Formula, Space group, Case, Functional, Remark, Result
alpha-quartz SiO2, P3221, "K–Al complex (K_{i}–Al_{Si}), charge +1, spin 1/2, about C1 symmetry, nucleus: O with 1 Si at 1.67 Å and 1 Al at 1.79 Å, with the most spin", PBEsol on HSE06 geometries, "HSE06, which gave the structure, may spread the hole too far", isotropic ¹⁷O hyperfine constant A_iso -23.1 MHz; anisotropic part b of the ¹⁷O hyperfine interaction (A∥ = a_iso + 2b) -67.4 MHz; electric quadrupole interaction constant eQV_zz/h of O-17 -5.29 MHz; spin density integrated over the atom's Voronoi cell 0.433 electrons
theta-Al2O3, C2/m, "Si–N complex (SiAl–NO), charge +1, spin 1/2, on the Al site with 4 O at a mean 1.77 Å and the O site with 3 Al at a mean 1.79 Å, about C1 symmetry, nucleus: Si with 3 O at 1.64 to 1.67 Å and 1 N at 1.72 Å, part of the defect, 1.72 Å from the atom with the most spin", DD-PBE0 on HSE06 geometries, the isotropic part lacks core polarization, isotropic hyperfine interaction with the ²⁹Si nucleus 38.5 MHz; silicon-29 dipolar hyperfine coupling constant (A∥ − A_iso)/2 0.51 MHz
cubic GaP, -, "Au on the Ga site (AuGa), charge -1, spin 1/2, about Cs symmetry, nucleus: P with 3 Ga at 2.33 to 2.35 Å and 1 Au at 2.42 Å, with the most spin", PBEsol on HSE06 geometries, the isotropic part lacks core polarization; in a test radical the isotropic part was over 25% off the all-electron value, ³¹P isotropic hyperfine interaction a_iso 194 MHz; ³¹P dipolar HFC A_dip (A∥ = A_iso + 2A_dip) 77.0 MHz
amorphous oxide of Ga and Zn in the atomic ratio 1:2, -, "Ga atom (bonded to 4 O at 1.84 to 1.95 Å), defect-free, quenched sample 5", LAK on r²SCAN geometries, such values missed their lab check; a learned potential made the glass, C_Q(⁷¹Ga) 22.0 MHz
2H-WSe2, -, "P–Cl complex (PSe–ClSe), 2H polytype, at the measured lattice, charge 0, C3v symmetry", PBEsol, -, mean P–W distance (defect P to 3 W neighbours) 2.439 Å; mean Cl–W distance (defect Cl to 3 W neighbours) 2.446 Å
amorphous GeS2, -, "reaction Ge-S + HCl → Ge-Cl + H-S of one molecule with one Ge-S bond, mean over 3 typical bonds", r²SCAN on r²SCAN+rVV10 geometries, the same calculation in r2SCAN+rVV10 missed its lab check on reaction energies; a learned potential made the glass, product-state energy with the free molecule plus empty glass as the zero of energy (negative = more stable) 0.29 eV
added chlorine atom in amorphous Ru80P20, -, "mean over cells, without zero-point energy", RPBE on rescaled r²SCAN geometries, "not checked against measurements; a most stable site has a host atom moved to another place, and a lower one may have been missed; a site's energy may be too low, if the glass itself settled; for H in metallic glasses such barriers are mostly above the measured ones; a learned potential made the glass", diffusion activation energy 2.25 eV
8-formula-unit perovskite SrHfO3 cell containing 1 In in place of Hf and 1 H on interstitial sites, -, "lowest arrangement found, stress-free, space group P1, pseudocubic axes a ≤ b ≤ c", r²SCAN+rVV10, not checked against measurements, "length of lattice vector a 4.074 Å; lattice constant b 4.089 Å; c-axis length 4.101 Å; cell volume per formula unit 68.32 Å^3; ⟨B–X–B⟩ angle (B = octahedral cation, X = bridging anion) 156.3 deg; greatest deviation of any interaxial angle from 90° 0.5 deg"
"Si0.5Ge0.5(100)-(2×1) surface, each dimer atom capped by one F", -, "etch step F2(g) → F (on a further Ge and a further Si) + F (on the site's own Si), with the surface's Ge-Si parted (the first reaction of F2 near the Si-Ge dimer bond of (*Ge)2(*GeF)SiF), near the site: one Ge atom starts bonded to F at 1.74, Si at 2.40, Si at 2.41, Si at 2.46 Å, 1.22 nm² cell", HSE06-D3(BJ)//r²SCAN+rVV10, r2SCAN+rVV10 missed its lab check on barriers; another bond may react more easily; one random arrangement of the alloy; the saddle may be that of another motion, "activation barrier relative to the adsorbed state -0.02 eV; energy of the TS referenced to the separated reactants -0.02 eV; reverse activation barrier, E_a,rev 6.59 eV; E_a,overall (largest rise from any state to a later one) 0.00 eV"
Si(110) terminated with one F per outermost Si atom, -, "etch step (*Si)(*SiF)SiF2 + Cl(g) → (*Si)SiClF2 + *SiF• (Cl• breaking the Si-Si chain bond; once the site has reacted with 1 F2), 1.25 nm² cell", r²SCAN+rVV10, -, d(Si–Cl) of the new bond in the product 2.03 Å
gaseous GeMe2Br, -, name: bromodimethylgermanium, binary-encounter-Bethe (BEB) theory on G0W0 levels//ωB97X-D3(BJ), not checked against measurements, ⟨σ_ion v⟩ for Maxwellian electrons at kT_e = 2 eV 6.2e-16 m³/s; ⟨σ_ion v⟩ for Maxwellian electrons at kT_e = 3 eV 4.4e-15 m³/s; ⟨σ_ion v⟩ for Maxwellian electrons at kT_e = 5 eV 2.5e-14 m³/s; ⟨σ_ion v⟩ for Maxwellian electrons at kT_e = 10 eV 1.2e-13 m³/s
dissociation of Si3H8* into SiH3SiH2* and SiH3* on the Si-terminated Mo3Si(110) slab precovered by CO at 3.0 per nm², -, 1.35 nm² cell, rev-vdW-DF2, this method missed its lab check on clean surfaces' barriers; an adsorbate has partly split, reverse activation energy relative to the separately adsorbed products 1.52 eV
gaseous nacnac, -, "name: the neutral radical of the N,N'-dimethyl-2,4-pentanediiminato ligand", G0W0@ωB97X-D3(BJ)//ωB97X-D3(BJ), not checked against measurements, "IE of occupied level 7, numbered from the top with degenerate levels merged 11.1 eV; IE of occupied level 8, numbered from the top with degenerate levels merged 11.8 eV; IE of occupied level 9, numbered from the top with degenerate levels merged 12.8 eV; IE of occupied level 10, numbered from the top with degenerate levels merged 13.1 eV; IE of occupied level 11, numbered from the top with degenerate levels merged 13.6 eV; IE of occupied level 12, numbered from the top with degenerate levels merged 14.1 eV"
hydroxylated monoclinic HfO2(001) (bridging OH density 7.6 nm⁻²), -, "band of the skeletal bend at Hf bonded to six O (mixed with the Mo-O stretch of O bonded to two Hf and Mo; skeletal bend at Mo bonded to Cl and five O; one mode per cell) at the reacting site before the step O-H* + O-MoO2Cl* → (O)2MoO2* + HCl (earlier: MoO2Cl2 binds at O-H and loses Cl as HCl), 1.1 nm² cell", r²SCAN+rVV10, "such values missed their lab check in r2SCAN+rVV10; less sure, as it couples to atoms that were held", harmonic frequency 630 1/cm; ω_harm (D in place of H) 637 1/cm
Si52N56H16 model of Si-rich a-SiN:H with 13% hydrogen content, -, "one He atom, at one cell's lowest site, centred 2.52 Å from the nearest atom of the undisturbed glass, closest contact He to H 2.56 Å", PBE0-D3(BJ) on r²SCAN+rVV10 geometries, not checked against measurements; the glass is a bond-switching model, "solution energy E_sol (gas-phase reference, negative = bound) -0.03 eV"
an O vacancy with added H and F near the interface of monoclinic HfO2(001) on amorphous SiO2, -, 0.7 Å into the monoclinic HfO2 from interface 1, TASK, one site in one model; shallow levels aren't counted, q_stable at E_F = E_VBM of monoclinic HfO2 2 e; most stable charge state with the Fermi level at the conduction-band minimum of monoclinic HfO2 0.00 e
bare TiN (100) substrate, -, "surface Ti atom (bonded to 5 N, and to S of the adsorbate; level with the adsorbate-free surface's top heavy atom) beside reacted SOCl2 (split into OS (on Ti) and 2 × Cl (on Ti)), coverage 0.86 per nm²", r²SCAN ΔSCF on r²SCAN+rVV10 geometries, "its lab check passed, but had no case like this; other products may be lower", Ti 2p3/2 chemical shift referenced to the substrate's own Ti 2p3/2 line 0.31 eV; ΔBE_initial(Ti 2p3/2) vs. substrate peak 0.26 eV; final-state relaxation term in BE(Ti 2p3/2) − BE(substrate Ti 2p3/2) 0.05 eV
Ni(C2H5)Cl(ads) → Ni(C2H4)Cl(ads) + H(ads) on Al-terminated Ni2Al3(10-11), -, -, optB88-vdW//rev-vdW-DF2, "the same calculation in rev-vdW-DF2 missed its lab check; the barrier may be too low, as DFT didn't follow the whole path", "E_TS − E_IS, with the adsorbed reactant as initial state 0.38 eV"
O vacancy near the interface of SiO2 on the polar faces of GaN, -, "1.1 Å into the amorphous SiO2 from interface 2, the N face, (000-1), of GaN against SiO2, total charge 0, reaction: Si-Si + HF → Si-F + H-Si", r²SCAN + harmonic transition-state theory, "one path at one site in one model; more than one step, with one saddle converged; only H's modes are counted; no tunnelling; not checked against measurements", "H/D KIE for the forward step at 125 °C 3.9; H/D KIE for the forward step at 400 °C 2.4; kinetic isotope effect on the reverse rate constant, k_H/k_D, at 125 °C 2.8; kinetic isotope effect on the reverse rate constant, k_H/k_D, at 400 °C 2.0"
zinc-blende GaAs, F-43m, "Ga–Ga complex (GaAs–GaAs), charge -1, spin 1/2, about C1 symmetry, nucleus: Ga with 4 Ga at 2.37 to 2.53 Å, part of the defect, 3.59 Å from the atom with the most spin", r²SCAN on HSE06 geometries, "sensitive to the k-mesh; rough, as it's sensitive to the k-mesh; the isotropic part lacks core polarization; in a test radical the isotropic part was over 25% off the all-electron value", "⁶⁹Ga isotropic hyperfine coupling 2.29 MHz; b(⁶⁹Ga) (axial hf term, A∥ = a + 2b) 6.33 MHz"
CH3NH(ads) → CH3N(ads) + H(ads) on Al-terminated NiAl(100), -, -, r²SCAN+rVV10//rev-vdW-DF2, the same calculation in rev-vdW-DF2 missed its lab check, "E_TS − E_IS, with the adsorbed reactant as initial state 1.30 eV"
Ta4N5, I4/m, interstitial Rh, r2SCAN, -, Bader charge on Rh 0.00 e; atomic magnetic moment of rhodium 0 Bohr magnetons; defect relaxation volume 8.6 Å^3; closest Rh-N contact 1.97 Å
Na/Rh(100) (single adatom), -, -, r²SCAN+rVV10, the program warned about an electronic state, "minimum adatom–Rh distance in the ground-state adsorption geometry 3.04 Å; height h at the preferred adsorption site, above the top atom of the clean surface 2.37 Å; Bader charge at the lowest-energy site 0.84 e; magnitude of the adatom's Hirshfeld magnetic moment (spin only) at the lowest-energy site 0.00 Bohr magnetons"
aqueous cleavage of the Si-B bond of Si(OH)3-BH3⁻ (a cluster model of boron-doped silicon) by F⁻, -, "3 further explicit waters, etchant at 1 mol/L, dissociative path", LC-ωPBE-D3(BJ)/SMD//B3LYP-D4, this method missed its lab check; the change with temperature is unreliable; continuum solvation is poor at so high a charge, decadic logarithm of the Eyring–Polanyi rate per bond in s⁻¹ at 80 °C with etchant at 1 mol dm⁻³ -11.7